At the DFT-PBEsol level, LaAlWO6 (#149) shows a mean atomic volume of 12.7 Å^3/atom.
According to PET-OMat-S (machine-learned potential), SrLaPt2P2 (#164) (-2% biaxial strain parallel to (0001)) has a strain-induced change in total energy of 13.30 meV/atom and an average in-plane normal stress (+ tensile, − compressive) of -4.868 GPa.
At the DD-RSH-CAM level, Rb4NaLiB2P4 (#8) (lattice parameters set to K4NaLiB2P4 values) shows a theoretical energy gap of 3.06 eV.
At the HSE06+D3(BJ) level, NaHSe (#40) shows a theoretical energy gap of 3.36 eV.
According to DFT-r2SCAN, Ga2Al5As2Sb5 (#160) has a hole effective mass mh* harmonically averaged over directions of 0.165 m0.
According to DFT-PBEsol, Mn6ZnSn (#6) (at 4 GPa) has a net magnetic moment μ of 0.02 μB per atom.
According to DFT-PBEsol, Ti2HfMoC4 (#12) (+0.75% biaxial strain parallel to (001)) has a D(E) averaged from about 0.2 eV below to about 0.2 eV above EF of 0.329 states/eV per atom, a strain-induced change in total energy of 2.275 meV/atom and an average in-plane normal stress (+ tensile, − compressive) of 4.602 GPa.
At the HSE06+D3(BJ) level, C18H8N4O2 (#14) (remark: doubtful: the cell isn't fully relaxed) shows a theoretical direct band gap of 2.781 eV.